First-principles data

formula & space group & functional & remark & result \\
\hline
Cu2HgSiSeS3 & Cm & r2SCAN + SOC & The undoped crystal's own electrons and holes change the coefficient by 10 μV/K or more up to 10¹⁸ per cm³ at 600 K and up to 10¹⁹ at 900 K, and the second set's often at heavier doping and lower temperature too. Those values, of which some even have their sign reversed, hang on the gap, and on giving electrons and holes the same relaxation time. r2SCAN usually makes a gap too narrow. HSE06 gives these bands a gap of 1.39 eV & Seebeck coefficient at zero doping and 300 K with 1/τ(E) ∝ DOS(E) -964 uV/K; Seebeck coefficient at zero doping and 600 K with 1/τ(E) ∝ DOS(E) -461 uV/K; Seebeck coefficient at zero doping and 900 K with 1/τ(E) ∝ DOS(E) -288 uV/K \\
AgLaCa$_2$Se$_4$ & P2/m, No. 10 & r2SCAN + SOC & The undoped crystal's own electrons and holes change the coefficient by 10 μV/K or more up to 10¹⁸ per cm³ at 900 K, and the second set's often at heavier doping and lower temperature too. Those values hang on the gap, and on giving electrons and holes the same relaxation time. r2SCAN usually makes a gap too narrow. HSE06 gives these bands a gap of 1.75 eV & Seebeck coefficient at zero doping and 900 K with 1/τ(E) ∝ DOS(E) -724 uV/K \\
ordered Ag$_2$Te$_{0.75}$Se$_{0.25}$ & P1, No. 1 & HSE06 + SOC & - & Seebeck coefficient at zero doping and 300 K with 1/τ(E) ∝ DOS(E) -941 uV/K; Seebeck coefficient at zero doping and 600 K with 1/τ(E) ∝ DOS(E) -482 uV/K; Seebeck coefficient at zero doping and 900 K with 1/τ(E) ∝ DOS(E) -325 uV/K \\
α-NbO$_2$ & I4$_1$/a, No. 88 & r2SCAN + SOC & The undoped crystal's own electrons and holes change the coefficient by 10 μV/K or more up to 10¹⁹ per cm³ at 600 K and up to 10²⁰ at 900 K, and the second set's often at heavier doping and lower temperature too. Those values, of which some even have their sign reversed, hang on the gap, and on giving electrons and holes the same relaxation time. r2SCAN usually makes a gap too narrow. HSE06 gives these bands a gap of 1.49 eV; The holes are so heavy that they may hop rather than move in bands, which the calculation assumes & Seebeck coefficient at zero doping and 600 K with 1/τ(E) ∝ DOS(E) -413 uV/K; Seebeck coefficient at zero doping and 900 K with 1/τ(E) ∝ DOS(E) -286 uV/K \\
GeSb$_2$Te$_4$ & R3m, No. 160 & r2SCAN + SOC & The undoped crystal's own electrons and holes change the coefficient by 10 μV/K or more up to 10¹⁹ per cm³ at 300 K, up to 10²⁰ at 600 K and up to 10²⁰ at 900 K, and the second set's often at heavier doping and lower temperature too. Those values hang on the overlap, and on giving electrons and holes the same relaxation time. r2SCAN can close a real gap. HSE06 gives these bands no gap & Seebeck coefficient at zero doping and 300 K with 1/τ(E) ∝ DOS(E) 3 uV/K; Seebeck coefficient at zero doping and 600 K with 1/τ(E) ∝ DOS(E) 2 uV/K; Seebeck coefficient at zero doping and 900 K with 1/τ(E) ∝ DOS(E) 8 uV/K \\
La$_3$Ge$_3$Cl$_2$ & C2/m, No. 12 & HSE06 + SOC & - & Seebeck coefficient at zero doping and 300 K with 1/τ(E) ∝ DOS(E) -9 uV/K; Seebeck coefficient at zero doping and 600 K with 1/τ(E) ∝ DOS(E) -19 uV/K; Seebeck coefficient at zero doping and 900 K with 1/τ(E) ∝ DOS(E) -27 uV/K \\
BiCa$_2$Ba$_2$PO & I4mm, No. 107 & HSE06 + SOC & - & Seebeck coefficient at zero doping and 300 K with 1/τ(E) ∝ DOS(E) -258 uV/K; Seebeck coefficient at zero doping and 600 K with 1/τ(E) ∝ DOS(E) -140 uV/K; Seebeck coefficient at zero doping and 900 K with 1/τ(E) ∝ DOS(E) -82 uV/K \\
La$_2$N$_2$Se & C2/c, No. 15 & HSE06 + SOC & - & Seebeck coefficient at zero doping and 900 K with 1/τ(E) ∝ DOS(E) -283 uV/K \\